At the HSE06 level, ZnHg3Se4 [No. 38] (remark: doubtful: it includes the strain energy of another functional's geometry) shows an enthalpy of mixing ΔH_mix from the P42/mnm end members HgSe and ZnSe of 17.24 meV/atom.